{"compound": "Ag2In2SSe3", "space_group": "C2", "system": "Sb substituting for S, 1 in 4", "method": "r2SCAN meta-GGA", "energy of substitution [eV]": 1.85}
{"compound": "rhombohedral TlSmSe₂ (112̄0) surface", "space_group": "R3̄m, #166", "system": "4.2 Å slab", "method": "HSE06 hybrid DFT", "remark": "doubtful: it includes the strain energy of another functional's geometry", "E_surf [J/m^2]": 0.20}